1. ordered Mg<sub>0.4</sub>Cd<sub>0.6</sub>S<sub>0.6</sub>Se<sub>0.4</sub> (space group R3m, rhombohedral), +1.5% biaxial strain in the (0001) plane: PBEsol theoretical energy band gap 0.96 eV